First-principles data

Sc2OSe2 (space group C2/m) by hybrid DFT (HSE06) => calculated lowest direct bandgap 2.48 eV
BaAl2Sb2O7 (space group R32) by DFT (r2SCAN) => modulus of elasticity in shear 25 GPa, tensile modulus 65 GPa
Ni12Pt3Al (space group P4/mmm) by DFT (r2SCAN) => modulus of elasticity in shear 92 GPa, tensile modulus 242 GPa
LiTiCoSi (space group F-43m) by DFT (r2SCAN) => bulk modulus B 163 GPa